First-principles data

scalar-relativistic r2SCAN predicts that a two-atom system of uncharged Co and Pd in free space (lowest electronic state found, classical scattering by the repulsive part of the potential, by centre-of-mass energy) (remark: not checked against measurements) has a cross section for momentum transfer at an energy of 100 eV of 3.89 Å², a cross section for momentum transfer at an energy of 300 eV of 2.47 Å², a cross section for momentum transfer at an energy of 1000 eV of 1.39 Å² and a cross section for momentum transfer at an energy of 3000 eV of 0.757 Å².